Calculated properties

| formula | system | theory | remark | mean bond length ⟨r⟩ of the stretching bonds [angstrom] | axial component of the bond's Cartesian interatomic force constant [eV/Å²] | d(H···O) [angstrom] |
|---|---|---|---|---|---|---|
| α-quartz SiO2(0001) covered with geminal silanols at a density of 9.7 nm⁻² | band of the O-H stretch of hydrogen-bonded OH bonded to Si (the lower in wavenumber of 2 such; one mode per cell) at the reacting site after the step O-H* + SiMe3(NMe2) → O-SiMe3* + HNMe2, 1.4 nm² cell | r2SCAN+rVV10 | the product may have lower forms | 0.984 | 39.2 | 1.73 |